DFT results

crystal  space group  system  functional  remark  density of states within about 0.4 eV of the Fermi energy [states/eV per atom]
Sc4Au2TlCd  P4/mmm  m/n superlattice, m = 1, n = 1  r²SCAN  -  0.797
ScCu2Al3  P6/mmm  -  GGA-PBEsol  -  0.309
BaNiS3  P63/mmc  -  v2-sregTM  doubtful: the average over energy may be far from the value at the Fermi level itself, and can even change the other way  0.396
ZrTiNb4Cd2  P-4m2  m/n superlattice, m = 1, n = 1  r2SCAN+D3(BJ)-ATM  -  1.129